Calculated properties

We ran optB88-vdW//rev-vdW-DF2 on surface-bound Rh(CF3C(O)CC(CF3)O)(CO)2 on rhodium (100) (remark: the same calculation in rev-vdW-DF2 missed its lab check) and found that its formation energy w.r.t. Rh(s) + CH4(g) + H2O(g) + HF(g) + H2(g) is 10.22 eV.
When IrCl adsorbed on Al/Ir-terminated IrAl(110) precovered with 6.8 Al(CH3) per nm² (1.02 nm² cell) is calculated with r2SCAN+rVV10//rev-vdW-DF2 (remark: the same calculation in rev-vdW-DF2 missed its lab check on clean surfaces), the formation energy referenced to solid Ir and gas-phase HCl and H2 is -1.78 eV and the adsorption energy penalty vs. the clean surface (positive = weaker binding) is -1.89 eV.